Relaxed structures from a DFT study of the etch step (*Ge)GeF3 + *Ge-F → *Ge + *Ge + GeF4(g) (GeF4 leaving, with a neighbour's F; once the site has reacted with 2 F2) on Si0.5Ge0.5(100)-(2×1), with one F on each dimer atom

They can include metastable forms and reference structures, such as a clean host or a free molecule. Learned potentials proposed many of the starting structures, and made any amorphous part.

A slab (F8Ge27H16Si28), relaxed in r2SCAN+rVV10 with the first 32 atoms held:
79
Lattice="11.0667 0 0 0 11.0667 0 0 0 25" pbc="T T F"
H 3.6 0.84 6.01
H 9.12 0.84 6.01
H 4.7 1.92 6.02
H 10.26 1.95 6.04
H 0.81 3.58 6.04
H 6.37 3.6 6.02
H 1.93 4.68 6.03
H 7.48 4.72 6.05
H 9.13 6.33 6.04
H 3.58 6.37 6
H 4.72 7.49 6.04
H 10.24 7.5 6.04
H 0.83 9.1 6.05
H 6.34 9.12 6.04
H 1.93 10.23 6.02
H 7.47 10.22 6.02
Ge 2.77 0 6.96
Ge 8.3 0 6.96
Si 0 2.77 6.96
Ge 5.53 2.77 6.96
Ge 2.77 5.53 6.96
Si 8.3 5.53 6.96
Si 0 8.3 6.96
Si 5.53 8.3 6.96
Si 1.38 1.38 8.34
Ge 6.92 1.38 8.34
Si 4.15 4.15 8.34
Ge 9.68 4.15 8.34
Si 1.38 6.92 8.34
Si 6.92 6.92 8.34
Ge 4.15 9.68 8.34
Ge 9.68 9.68 8.34
Si 2.728 2.802 9.685
Si 0.033 5.517 9.703
Ge 5.518 5.552 9.702
Ge 2.745 8.284 9.736
Si 8.267 8.291 9.703
Si 5.544 11.064 9.711
Ge 0.022 0.016 9.754
Ge 8.338 2.733 9.783
Ge 4.142 1.401 11.028
Si 6.915 4.178 11.013
Ge 9.65 6.869 11.04
Si 1.336 4.122 11.114
Si 1.411 9.685 11.093
Ge 6.91 9.696 11.138
Si 9.744 1.367 11.188
Ge 4.142 6.934 11.205
Ge 5.598 2.821 12.411
Si 8.234 5.469 12.406
Ge 11.06 8.294 12.415
Si 2.795 11.057 12.399
Ge 8.36 0.012 12.612
Si 0.003 2.75 12.564
Ge 2.691 5.488 12.565
Si 5.536 8.35 12.581
Si 1.441 1.302 13.825
Si 6.942 6.891 13.784
Ge 7.131 1.684 13.94
Ge 9.383 3.939 13.891
Ge 4.187 4.132 13.91
Si 9.77 9.628 13.924
Si 4.195 9.828 13.869
Ge 1.24 6.869 13.974
Si 5.203 0.597 15.109
Ge 3.309 2.194 15.084
Si 10.383 5.847 15.142
Ge 8.786 7.74 15.062
Ge 2.275 8.87 15.097
Si 0.505 10.603 15.076
Si 5.581 5.584 15.167
F 4.651 6.553 16.018
F 6.472 4.738 16.177
F 5.509 0.142 16.604
F 0.151 11.026 16.574
F 2.838 2.589 16.717
F 10.761 5.524 16.654
F 8.257 8.141 16.677
F 2.651 8.578 16.77
